DFT results

Q: What does transition-state theory on PBE0-D3(BJ) give for the gas-phase reaction InMe2(OiPr) + H2O → InMe(OH)(OiPr) + CH4 (remark: not checked against measurements; the barrier from the reactants' complex may be much higher)?
A: The log10 of the rate per molecule in s⁻¹ under 100 Pa of the co-reactant (200 °C) is -3.9, the log10 of the rate per molecule in s⁻¹ under 100 Pa of the co-reactant (300 °C) is -2.8 and the log10 of the rate per molecule in s⁻¹ under 100 Pa of the co-reactant (400 °C) is -2.1.

Q: What does transition-state theory on PBE0-D3(BJ) give for the gas-phase reaction SiH2(NEt2)2 + H2O → SiH2(NEt2)(OH) + HNEt2 (remark: not checked against measurements; the barrier from the reactants' complex may be much higher)?
A: The log10 of the rate per molecule in s⁻¹ under 100 Pa of the co-reactant (200 °C) is -5.2, the log10 of the rate per molecule in s⁻¹ under 100 Pa of the co-reactant (300 °C) is -4.0 and the log10 of the rate per molecule in s⁻¹ under 100 Pa of the co-reactant (400 °C) is -3.2.

Q: What does transition-state theory on ωB97M-V//PBE0-D3(BJ) give for the gas-phase reaction Rh(dmap)3 + NH3 → Rh(NH2)(dmap)2 + Hdmap (dmap: 1-dimethylamino-2-propoxo) (remark: not checked against measurements; the saddle lies below the separated products; the reactants first form a complex; the barrier from the reactants' complex may be much higher)?
A: The log10 of the rate per molecule in s⁻¹ under 100 Pa of the co-reactant (200 °C) is 3.1, the log10 of the rate per molecule in s⁻¹ under 100 Pa of the co-reactant (300 °C) is 3.0 and the log10 of the rate per molecule in s⁻¹ under 100 Pa of the co-reactant (400 °C) is 2.9.

Task: estimate the transition-state theory on CCSD(T)//PBE0-D3(BJ) result for the gas-phase reaction HfCp(NMe2)3 + H2O → HfCp(NMe2)2(OH) + HNMe2 (remark: not checked against measurements; the reactants first form a complex; the barrier from the reactants' complex may be much higher).
Answer: log10 of the rate per molecule in s⁻¹ under 100 Pa of the co-reactant (200 °C) 2.0, log10 of the rate per molecule in s⁻¹ under 100 Pa of the co-reactant (300 °C) 1.9 and log10 of the rate per molecule in s⁻¹ under 100 Pa of the co-reactant (400 °C) 1.9